Computed values

Compound & Space group & Case & Theory & Remark & Result \\
\hline
C54 TiSi2 & Fddd & Ru on Ti's site next to a vacancy of Ti, in the lowest form on its migration path & r2SCAN & a rival form or path lies close; not checked against measurements & trace of the relaxation volume tensor -9.8 Å3 \\
4H-silicon carbide & - & point defect In$_\text{Si}$, ground-state configuration in each charge state & r2SCAN & not checked against measurements & relaxation volume for q = -1, E$_F$ at the VBM 10.7 Å3; V$_{rel}$ (q = -1, E$_F$ = CBM) 10.4 Å3; slope of defect formation energy vs. (001) biaxial tensile strain, charge state -1, Fermi level at VBM -245 meV/%; formation energy change per unit tensile strain under [100] uniaxial stress, q = -1, E$_F$ at the valence band maximum -98 meV/% \\
HfZrO$_4$ (HZO) & Pc, no. 7 & point defect P$_\text{i}$, ordered phase of the alloy, lowest-energy point on the hopping path & HSE06 & a rival form or path lies close; not checked against measurements & relaxation volume for q = -1, E$_F$ at the VBM 17.1 Å3; V$_{rel}$ (q = -1, E$_F$ = CBM) 15.4 Å3 \\
θ-alumina & C2/m, no. 12 & Si$_\text{Al}$-V$_\text{O}$ pair, ground-state configuration in each charge state & r2SCAN & not checked against measurements & relaxation volume for q = +1, E$_F$ at the VBM -3.3 Å3; V$_{rel}$ (q = +1, E$_F$ = CBM) 3.9 Å3; slope of defect formation energy vs. (001) biaxial tensile strain, charge state +1, Fermi level at VBM 71 meV/%; formation energy change per unit tensile strain under [100] uniaxial stress, q = +1, E$_F$ at the valence band maximum -51 meV/% \\
C (carbon) & Fd$\bar{3}$m, no. 227 & point defect B$_\text{C}$, ground-state configuration in each charge state & r2SCAN & - & relaxation volume for q = -1, E$_F$ at the VBM 1.8 Å3; V$_{rel}$ (q = -1, E$_F$ = CBM) 1.0 Å3; slope of defect formation energy vs. (001) biaxial tensile strain, charge state -1, Fermi level at VBM -89 meV/%; formation energy change per unit tensile strain under [110] uniaxial stress, q = -1, E$_F$ at the valence band maximum -44 meV/% \\
wurtzite zinc oxide & - & point defect Mn$_\text{Zn}$, ground-state configuration in each charge state & HSE06 & not checked against measurements & relaxation volume for q = +2, E$_F$ at the VBM 5.7 Å3; V$_{rel}$ (q = +2, E$_F$ = CBM) 10.9 Å3; slope of defect formation energy vs. (001) biaxial tensile strain, charge state +2, Fermi level at VBM -111 meV/%; minimum ∂E$_{form}$/∂ε over orientations, uniaxial tension along [100] with lateral relaxation, charge state +2, Fermi level at E$_v$ -59 meV/%; strain coefficient of the formation energy (tension positive) for uniaxial loading along [100] with free lateral relaxation, most positive over orientations, charge +2, Fermi level at E$_V$ -18 meV/% \\
diamond cubic Si & Fd-3m & Ta on Si's site, in its lowest form at each charge & r2SCAN & - & relaxation volume for q = +1, E$_F$ at the VBM 1.2 Å3; V$_{rel}$ (q = +1, E$_F$ = CBM) -1.6 Å3; slope of defect formation energy vs. (001) biaxial tensile strain, charge state +1, Fermi level at VBM -9 meV/%; minimum ∂E$_{form}$/∂ε over orientations, uniaxial tension along [110] with lateral relaxation, charge state +1, Fermi level at E$_v$ -64 meV/%; strain coefficient of the formation energy (tension positive) for uniaxial loading along [110] with free lateral relaxation, most positive over orientations, charge +1, Fermi level at E$_V$ 55 meV/% \\
diamond-cubic germanium & Fd$\bar{3}$m, no. 227 & point defect Mn$_\text{Ge}$, ground-state configuration in each charge state & HSE06 & - & relaxation volume for q = -2, E$_F$ at the VBM 9.2 Å3; V$_{rel}$ (q = -2, E$_F$ = CBM) -7.0 Å3; slope of defect formation energy vs. (001) biaxial tensile strain, charge state -2, Fermi level at VBM -54 meV/%; formation energy change per unit tensile strain under [110] uniaxial stress, q = -2, E$_F$ at the valence band maximum -27 meV/% \\
monoclinic zirconia & - & point defect Ru$_\text{i}$, in the lowest-energy configuration along its migration path & r2SCAN & a rival form or path lies close; not checked against measurements & relaxation volume for q = +1, E$_F$ at the VBM 9.8 Å3; V$_{rel}$ (q = +1, E$_F$ = CBM) 10.0 Å3 \\
HfO2 & Pca21 & Si on Hf's site next to a vacancy of O, in its lowest form at each charge & DD-r2SCAN & not checked against measurements & relaxation volume for q = +2, E$_F$ at the VBM -2.8 Å3; V$_{rel}$ (q = +2, E$_F$ = CBM) 0.8 Å3; slope of defect formation energy vs. (001) biaxial tensile strain, charge state +2, Fermi level at VBM 64 meV/%; formation energy change per unit tensile strain under [100] uniaxial stress, q = +2, E$_F$ at the valence band maximum -29 meV/% \\
NiSi (nickel monosilicide) & Pnma, no. 62 & point defect N$_\text{i}$ & r2SCAN & - & relaxation volume in a 192-site supercell 9.2 Å3; minimum interatomic distance between the defect atom and Si 1.71 Å; Q$_{Bader}$(N), defect atom -2.02 e \\
periclase (magnesium oxide) & - & N$_\text{O}$-V$_\text{O}$ pair, ground-state configuration in each charge state & HSE06 & not checked against measurements & relaxation volume for q = +1, E$_F$ at the VBM 7.3 Å3; V$_{rel}$ (q = +1, E$_F$ = CBM) 17.7 Å3; lowest (most negative or least positive) strain derivative of the formation energy among defect orientations, (001) biaxial tension, charge state +1, Fermi level at the valence band maximum -116 meV/%; biaxial strain coefficient of the defect formation energy ((001) plane, tensile positive), highest value over all orientations, charge state +1, Fermi energy at the valence-band edge -81 meV/%; minimum ∂E$_{form}$/∂ε over orientations, uniaxial tension along [110] with lateral relaxation, charge state +1, Fermi level at E$_v$ -55 meV/%; strain coefficient of the formation energy (tension positive) for uniaxial loading along [110] with free lateral relaxation, most positive over orientations, charge +1, Fermi level at E$_V$ -23 meV/% \\
InGaZnO$_4$ (IGZO) & P2/m, no. 10 & W$_\text{In}$-V$_\text{Ga}$ pair, cation-ordered phase, lowest-total-energy configuration at each defect charge & HSEsol & not checked against measurements & relaxation volume for q = +2, E$_F$ at the VBM 4.1 Å3; V$_{rel}$ (q = +2, E$_F$ = CBM) 11.4 Å3 \\
w-aluminum nitride & - & C$_\text{N}$-Li$_\text{Al}$ pair, ground-state configuration in each charge state & HSE06 & not checked against measurements & relaxation volume for q = -2, E$_F$ at the VBM 7.7 Å3; V$_{rel}$ (q = -2, E$_F$ = CBM) -6.2 Å3; slope of defect formation energy vs. (001) biaxial tensile strain, charge state -2, Fermi level at VBM -440 meV/%; formation energy change per unit tensile strain under [100] uniaxial stress, q = -2, E$_F$ at the valence band maximum -156 meV/% \\
beta-Ga2O3 & C2/m & Li on Ga's site next to interstitial Li, in its lowest form at each charge & r2SCAN & not checked against measurements & relaxation volume for q = -1, E$_F$ at the VBM 7.2 Å3; V$_{rel}$ (q = -1, E$_F$ = CBM) 0.0 Å3; slope of defect formation energy vs. (001) biaxial tensile strain, charge state -1, Fermi level at VBM -173 meV/%; formation energy change per unit tensile strain under [100] uniaxial stress, q = -1, E$_F$ at the valence band maximum -102 meV/% \\
cubic indium oxide & - & N$_\text{O}$-N$_\text{O}$ pair, ground-state configuration in each charge state & DD-r2SCAN & not checked against measurements & relaxation volume for q = +1, E$_F$ at the VBM 3.8 Å3; V$_{rel}$ (q = +1, E$_F$ = CBM) 9.5 Å3 \\